Calculated properties

Formula & Case & Method & Remark & Transition level above valence band of Ge (+1/0) [eV] \\
\hline
interstitial H near the interface of HfO2 on Ge(001) & 5.3 Å into the Ge from interface 2, the lower (001) face of Ge against HfO2, bonded to 2 Ge at charge +1, bonded to 1 Ge at charge -1 & HISS & one site in one model; a metastable level in HSE06; its depth differs with its charge; the same calculation in HSE06 missed its lab check & 0.85 \\
Ge dangling bond (backed by three O) with P in place of the Ge near the interface of GeO2 on Ge(001) & depth in a-GeO$_{2}$ = 3.6 Å, relative to interface 2 & TASK & one site in one model; one charge is only metastable; the same calculation in HSE06 missed its lab check & -0.84 \\